Simulation summary

formula & symmetry & system & method & remark & result \\
\hline
AlBNP & Cm & - & PBEsol & - & formation energy -0.41 eV/atom \\
Ge3Si3N8 & P-6 & neutral N vacancy (next to 2 Ge and 1 Si), 28-atom cell & PBE & doubtful & net spin moment of the cell 0.333 μB; largest spin moment on one atom 0.050 μB \\